First-principles data

amorphous As13Se41S31Te15 was studied in r²SCAN+rVV10 (remark: a learned potential made the glass; this method failed its lab check; its conductivities tend to be low), where its Allen-Feldman thermal conductivity at 300 K equals 0.133 W/(m K) and its thermal diffusivity at 300 K equals 0.102 mm²/s. amorphous Sb₂₅Te₃₈Se₃₇ (at.%) was studied in r²SCAN+rVV10 (remark: a learned potential made the glass; this method failed its lab check; its conductivities tend to be low), where its Allen-Feldman thermal conductivity at 300 K equals 0.153 W/(m K) and its thermal diffusivity at 300 K equals 0.125 mm²/s. Within r²SCAN+rVV10, amorphous Ta₂O₅-Nb₂O₅ (molar ratio 59:41) (remark: a learned potential made the glass; this method failed its lab check; its conductivities tend to be low) is found to have a Allen-Feldman thermal conductivity at 300 K of 0.682 W/(m K) and a thermal diffusivity at 300 K of 0.325 mm²/s. amorphous In₁₇Ge₄₀Te₄₃ (at.%) was studied in r²SCAN+rVV10 (remark: a learned potential made the glass; this method failed its lab check; its conductivities tend to be low), where its Allen-Feldman thermal conductivity at 300 K equals 0.179 W/(m K) and its thermal diffusivity at 300 K equals 0.133 mm²/s. amorphous SiO₂–B₂O₃–Na₂O (66.7 mol% SiO₂, 16.7 mol% B₂O₃, 16.7 mol% Na₂O) was studied in r²SCAN+rVV10 (remark: a learned potential made the glass; the cells have voids; this method failed its lab check; its conductivities tend to be low), where its Allen-Feldman thermal conductivity at 300 K equals 0.678 W/(m K) and its thermal diffusivity at 300 K equals 0.376 mm²/s. Within r²SCAN+rVV10, amorphous Al29Hf28Y22Zr21 oxide (remark: a learned potential made the glass; this method failed its lab check; its conductivities tend to be low) is found to have a Allen-Feldman thermal conductivity at 300 K of 0.907 W/(m K) and a thermal diffusivity at 300 K of 0.362 mm²/s. amorphous Al₂O₃–Y₂O₃–TiO₂ (66.7 mol% Al₂O₃, 13.5 mol% Y₂O₃, 19.8 mol% TiO₂) was studied in r²SCAN+rVV10 (remark: a learned potential made the glass; this method failed its lab check; its conductivities tend to be low), where its Allen-Feldman thermal conductivity at 300 K equals 1.28 W/(m K) and its thermal diffusivity at 300 K equals 0.513 mm²/s. amorphous Si93Al7 oxynitride with 72% N was studied in r²SCAN+rVV10 (remark: a learned potential made the glass; this method failed its lab check; its conductivities tend to be low), where its Allen-Feldman thermal conductivity at 300 K equals 1.35 W/(m K) and its thermal diffusivity at 300 K equals 0.655 mm²/s. Within r²SCAN+rVV10, amorphous Ga₁₀Ge₃₀Se₆₀ (remark: a learned potential made the glass; this method failed its lab check; its conductivities tend to be low) is found to have a Allen-Feldman thermal conductivity at 300 K of 0.188 W/(m K) and a thermal diffusivity at 300 K of 0.132 mm²/s. Within r²SCAN+rVV10, amorphous Ga19Si11Te51Se19 (remark: a learned potential made the glass; this method failed its lab check; its conductivities tend to be low) is found to have a Allen-Feldman thermal conductivity at 300 K of 0.120 W/(m K) and a thermal diffusivity at 300 K of 0.102 mm²/s. Within r²SCAN+rVV10, amorphous B40N29C26H5 at 2.965 g/cm³ (remark: a learned potential made the glass; the glass is under strong stress; this method failed its lab check; its conductivities tend to be low) is found to have a Allen-Feldman thermal conductivity at 300 K of 1.98 W/(m K) and a thermal diffusivity at 300 K of 0.837 mm²/s. Within r²SCAN+rVV10, amorphous Si88H12 at 2.144 g/cm³ (remark: a learned potential made the glass; this method failed its lab check; its conductivities tend to be low) is found to have a Allen-Feldman thermal conductivity at 300 K of 0.615 W/(m K) and a thermal diffusivity at 300 K of 0.377 mm²/s.